HSE06+BSE run on trigonal AlSiO3 (P-31m, No. 162) finished: energy of the lowest bright exciton = 5.781 eV, refractive index at 589 nm with excitons = 1.848
HSE06+BSE run on hexagonal Gd2O3 (P-3m1), +1.5% biaxial strain in the (10-10) plane (remark: doubtful: the k-points may have missed a band edge, or a crossing of bands) finished: energy of the lowest bright exciton = 5.274 eV, refractive index at 589 nm with excitons = 2.091; vs measured: unstrained Gd2O3 (Ia-3): refractive index = 1.96 (single crystal, median index)
HSE06+BSE run on hafnon (HfSiO4), -0.5% axial strain in the [001] direction finished: energy of the lowest bright exciton = 6.599 eV, refractive index at 589 nm with excitons = 2.016
HSE06+BSE run on monoclinic C7H5P (Pc, No. 7) finished: energy of the lowest bright exciton = 2.822 eV
G0W0+BSE run on nitronium nitrate (N2O5), under 2 GPa finished: energy of the lowest bright exciton = 4.719 eV, refractive index at 589 nm with excitons = 1.619
G0W0+BSE run on cubic SiC2N4 (Pn-3m, No. 224), +3.6% (111) biaxial strain, out-of-plane dimension fixed (remark: doubtful: the result may have an error that comes from the set-up or the analysis) finished: energy of the lowest bright exciton = 5.394 eV, onset of strong absorption (10 per μm) = 5.322 eV, reflectance at 589 nm = 5.637 %, refractive index at 589 nm = 1.623
HSE06+BSE run on Y2VAsO8 (I-4) (remark: doubtful: the result may have an error that comes from the set-up or the analysis) finished: energy of the lowest bright exciton = 3.830 eV
HSE06+BSE run on monoclinic NaGaCl3Br (Cm, No. 8), Cm ordering, 50% unlike pairs finished: energy of the lowest bright exciton = 4.147 eV, refractive index at 589 nm with excitons = 1.838
G0W0+BSE run on InNbO4 (P2/c), +1.5% uniaxial strain along [010] (remark: doubtful: the step to a band edge, which was taken from another method's bands, may not hold here) finished: energy of the lowest bright exciton = 4.878 eV, reflectance at 589 nm = 15.08 %, refractive index at 589 nm = 2.269
HSE06+BSE run on Xe (Fm-3m) finished: energy of the lowest bright exciton = 5.859 eV